Simulation summary

## Si(110)-Cl surface, reaction GeH2(g) + Cl* → GeH2Cl* (insertion in a surface bond) at a surface Si atom, A = 1.25 nm² per surface cell
HSE06-D3(BJ)//r2SCAN+rVV10 results
remark: not checked against measurements; includes the strain of a crowded layer
adsorption energy before reaction (negative if bound): -0.46 eV
energy of reaction, from isolated reactants to product: -0.37 eV